Simulation summary

At the HSE06 hybrid DFT level, a palladium substitutional on gallium (Pd<sub>Ga</sub>) in zinc blende gallium(III) arsenide (charge 0, spin 3/2, about Td symmetry, nucleus: As with 3 Ga at 2.45 Å and 1 Pd at 2.46 Å, 2.46 Å from the atom with the most spin, mean of 4 alike) (remark: the ground state is unsure) shows a ⁷⁵As nuclear quadrupole coupling constant of 19.8 MHz, an EFG asymmetry parameter η of 0.00, a net unpaired spin inside the atomic Voronoi polyhedron of 0.288 electrons, a site-projected net spin of s character (PAW sphere) of 0.012 electrons, an integrated p spin density inside the atomic PAW sphere of 0.142 electrons and a d contribution to the site's PAW-sphere spin magnetisation of 0.003 electrons.